Calculations on Cu at the Σ9 (221)[1-10] symmetric tilt boundary in face-centred cubic Al (interstitial occupancy, solute areal density of 4.18×10¹⁴ cm⁻²) with r²SCAN (remark: the solute changed the boundary's structure) yield a minimum Cu-Al internuclear distance of 2.44 Å, a minimum Cu-Cu distance of 2.82 Å and an extra boundary-normal displacement of the grains compared with the clean boundary (positive = expansion) of 0.30 Å.
Calculations on Cu on the Al site at the Σ5 (210)[001] symmetric tilt grain boundary of L1_2 Al3Sc (2.68 solute atoms/nm²) with r²SCAN yield a minimum Cu-Al internuclear distance of 2.42 Å and an extra boundary-normal displacement of the grains compared with the clean boundary (positive = expansion) of -0.21 Å.